Calculated properties

Within r²SCAN, monoclinic AlCaNi3Zn (space group P2/m) is found to have a density of states within about 0.2 eV of the Fermi energy of 0.537 states/eV per atom, an intraband plasma frequency ωp (isotropic average) of 4.554 eV and a (ρλ)_avg over directions of 11.90 10⁻¹⁶ Ω m².
Within HSE06+D3(BJ), trigonal Hf2S2Se4Zr (space group P3m1) is found to have a min. optical phonon freq. at Γ (imag. as negative) of 23.41 1/cm.
hexagonal C3Si2W (space group P6_3mc) was studied in r²SCAN, where its E_form equals 0.05 eV/atom.
monoclinic HfS5SeZr2 (space group Cm) was studied in r2SCAN+D3(BJ) (remark: doubtful), where its electron band mass equals 0.65 m0.
Within GGA-PBEsol, tetragonal P3SiTa2 (space group P-4m2) is found to have a crystallographic density Dx of 9.100 g/cm^3, a mean nearest-neighbour (NN) spacing of 2.543 Å, a unit cell dimension a of 3.408 Å, a c-axis lattice parameter of 7.586 Å and a Ta-site bond length averaged over the 9 nearest neighbours of 2.612 Å.
Within r²SCAN, monoclinic ordered In0.5Al1.5NAs (space group Cm) is found to have an E_form of -0.54 eV/atom.
Hf2RuPd (space group Fm-3m) was studied in optB88-vdW, where its density of states within about 0.2 eV of the Fermi energy equals 0.754 states/eV per atom, its average Fermi velocity equals 4.361 10⁵ m/s, its Hill shear modulus equals 39.25 GPa, its VRH Young's modulus equals 109.8 GPa, its C11 equals 207.5 GPa and its C12 equals 168.1 GPa.
triclinic K2O8SSe (space group P1) was studied in LDA (remark: doubtful: it includes the strain energy of another functional's geometry), where its E_form equals -1.51 eV/atom.
Within LDA+U, In2MnZnF6 (space group Fm-3m) (+2% biaxial strain in the (110) plane) is found to have a theoretical bandgap energy of 2.73 eV.
Within r²SCAN, tetragonal BaIr2P2 (space group I4/mmm) is found to have an E_form of -0.98 eV/atom.
Within MS-PBEl, cubic RhRu (space group Pm-3m) is found to have a net spin moment of 0.61 μB per atom.
Within GGA-PBEsol, triclinic ordered InPSTe2.5Se0.5 (space group P1) is found to have a theoretical bandgap energy of 0.53 eV.
Within SOGGA11, wurtzite BP (uniaxially strained by -3.6% along [0001], zero transverse strain) is found to have a min. optical phonon freq. at Γ (imag. as negative) of 187.3 1/cm, an orientationally averaged electronic relative permittivity εr,∞ of 9.463, an orientationally averaged refractive index in the long-wavelength limit of 3.076 and a birefringence (ne − no) of 0.017. Experimentally, unstrained BP (zinc-blende, F-43m) has an electronic permittivity of 8.2. Experimentally, unstrained BP (zincblende, F-43m) has a refractive index of 3.1 (300 K).
tetragonal CsLiSe (space group P4/nmm) was studied in PET-OMAD-S (machine-learned potential), where its E_form equals -1.22 eV/atom.
tetragonal GeTiV (space group I4/mmm) (ε_[100] = +1%, uniaxial) was studied in r²SCAN, where its mean atomic volume equals 15.0 Å³ per atom.
orthorhombic FeV5 (space group Cmmm) was studied in HSE03+SOC, where its mean atomic volume equals 12.4 Å³ per atom.
Within PET-OMat-S+D3(BJ) (machine-learned potential), rhombohedral AlBP2 (space group R3m) (P = 2 GPa) is found to have a min. optical phonon freq. at Γ (imag. as negative) of 141.9 1/cm, a mean κ_lat (T = 300 K) of 74.67 W/(m K), a κL (⊥ c, 300 K) of 73.87 W/(m K), a κL,c(300 K) of 76.28 W/(m K) and a κl,avg (300 K, no isotope scattering) of 75.58 W/(m K).
tetragonal Au3CdY4 (space group P4/mmm) (cell parameters taken from Y4Au3Zn) was studied in PET-MAD-S 1.6 (machine-learned potential) (remark: without LO-TO splitting), where its maximum zone-center phonon frequency (no LO-TO splitting) equals 178 1/cm.
monoclinic ordered Mg0.25Cd0.75Te0.75S0.25 (space group Cm) was studied in r²SCAN, where its mean atomic volume equals 32.0 Å³ per atom.
Within r²SCAN, monoclinic C2F4InLu3 (space group Cm) is found to have an electron band mass of 0.51 m0.
trigonal HfPtS4 (space group P-3m1) (biaxial ε∥ = +1%, (0001) plane) was studied in r2SCAN+D3(BJ) (remark: without LO-TO splitting), where its maximum zone-center phonon frequency (no LO-TO splitting) equals 338 1/cm.
Within MACE-MPA-0 (machine-learned potential), orthorhombic Ir2MoTi3 (space group Cmmm) is found to have a compression modulus of 198 GPa.
Within HSE06, orthorhombic ordered In0.75Al0.25As0.75P0.25 (space group Pmm2) is found to have a crystallographic density Dx of 4.967 g/cm^3, a mean nearest-neighbour (NN) spacing of 2.522 Å, a unit cell dimension a of 4.193 Å, a unit-cell edge length b of 8.432 Å, a c-axis lattice parameter of 5.931 Å and an average distance between P and its 4 nearest neighbours of 2.506 Å.
tetragonal CdGeN2 (space group I-42d) was studied in r2SCAN-L, where its theoretical bandgap energy equals 0.92 eV.